Simulation summary

## WSeTe (Pm)
r2SCAN+D3(BJ) results
⟨d$_{NN}$⟩ (W site, 6-fold coordination): 2.626 angstrom